r2SCAN+rVV10 run on a 3-atom In cluster on bare NiAl(110), lowest form found, unreacted with the surface (remark: this method missed its lab check) finished: energy released per atom when isolated adatoms aggregate into the cluster (positive if exothermic) = 0.12 eV, detachment energy of one atom to an isolated adatom = 0.24 eV, binding energy per atom relative to free atoms (positive = bound) = 2.97 eV
optB88-vdW on rev-vdW-DF2 geometries run on pristine (111) facet of Au, ordered monolayer of the carboxylic acid C3H6O2 (R-COOH → RCOO* + ½ H2, R = ethyl), areal density 5.49 nm⁻², 2-molecule supercell (remark: not checked against measurements; without the herringbone reconstruction) finished: reaction energy per molecule relative to the uncoated surface and gas-phase molecules (negative = favorable) = -0.06 eV
r2SCAN+rVV10 on rev-vdW-DF2 geometries run on clean MgO(100), ordered monolayer of the thiol C10H5F17S (R-SH → RS* + H*, R = 1H,1H,2H,2H-perfluorodecyl, H* on a surface anion), areal density 2.84 nm⁻², 1-molecule supercell (remark: not checked against measurements; protons moved, so the layer isn't quite the equation's product) finished: reaction energy per molecule relative to the uncoated surface and gas-phase molecules (negative = favorable) = -1.33 eV
r2SCAN-D4//ωB97X-D3(BJ) run on gas-phase dissociative ionization e⁻ + IrCp(CO)(NCMe) → IrCp(NCMe)⁺ (rearranged) + CO + 2 e⁻, NCMe: acetonitrile (remark: not checked against measurements) finished: thermodynamic threshold energy at 0 K = 8.96 eV
r2SCAN+rVV10 run on layered hexagonal (held flat) AlN with Mg on 8.33% of the cation sites and Ti on 8.33% of the cation sites, clamped to the wurtzite phase's (0001) plane at +1% biaxial strain, one quasi-random Al40Mg4Ti4N48 cell (remark: not checked against measurements) finished: unit-cell parameter a = 3.178 Å, c lattice parameter = 4.355 Å
RPBE on r2SCAN geometries run on cubic ruthenium monosilicide (#221), beryllium diffusing by the vacancy mechanism, Ru-site substitutional–vacancy pair, vacancy also on the Ru site (remark: the same calculation in r2SCAN missed its lab check; an upper bound) finished: diffusion activation energy at constant vacancy concentration = 2.87 eV
HISS run on wurtzite GaN (P63mc), In on Ga's site next to a vacancy of Ga, net spin 3 μB at charge 0 and 2 μB at charge -1 (remark: the spin is unsure) finished: mass-weighted atomic displacement between the relaxed 0 and -1 charge states = 1.96 amu^½ Å, maximum atomic displacement between charge states 0 and -1 = 0.12 Å
LAK on r2SCAN geometries run on amorphous InGaZnO4 generated with a cooling rate of 3 K/ps, Zn atom (bonded to 4 O; 3.70 Å from the defect) at an O vacancy (charge +2; the missing O was bonded to 1 Ga and 2 Zn; nearest metals Zn at 2.2 Å, Ga at 2.7 Å, Zn at 2.8 Å, Zn at 3.0 Å and Ga at 3.5 Å) (remark: such values missed their lab check; a learned potential made the glass; includes a lasting rearrangement of the glass) finished: zinc-67 quadrupolar coupling C_Q = 30.5 MHz
r2SCAN+rVV10 run on layered hexagonal GaN co-doped with 12.5 cat% Li and 25 cat% Si, held flat, σ = 0, single SQS configuration, Ga30Si12Li6N48 (remark: not checked against measurements) finished: energy above the wurtzite phase = 414.0 meV per formula unit
HISS run on 4H-silicon carbide, fluorine–chlorine complex (F_i–Cl_C), quasi-cubic C site, spin moment 0 μB in charge state +2 and 1 μB in charge state +1 (remark: other motions may carry the capture; the carrier moves to other atoms on the way, and a lower barrier may exist; such barriers missed their lab check, and real ones can be far lower) finished: Marcus-theory energy barrier to electron capture, initial charge +2 = 0.07 eV
rev-vdW-DF2 run on Rh(CH2CHCH2) adsorbed on Si-terminated MnP-structured RhSi(011) (b < a < c) precovered with 6.3 Cl nm⁻², in-plane cell area 1.58 nm² (remark: this method missed its lab check on clean surfaces) finished: formation energy, ΔE_form, using solid Rh, CH4 gas and H2 gas as references = 2.22 eV, weakening of adsorption relative to the clean surface (positive if weaker) = 0.12 eV
LC-ωPBE-D3(BJ)/SMD//B3LYP-D4 run on Si(OSiH3)(OH)F-OSiH3 + NH4⁺/F⁻ (aqueous Si–O cleavage, SiO2 cluster model), 1 M pre-complexed etchant, +3 explicit H2O, associative route (remark: this method missed its lab check; in ωB97M-V/SMD it lies below a neighboring minimum, so is no barrier from that side) finished: ΔG of TS1 for Si-F bond formation at 25 °C with respect to the separate reactants = 22.5 kJ/mol, free energy of the second transition state (2 hydrogen transfers) with respect to the isolated reactants at 25 °C = 60.0 kJ/mol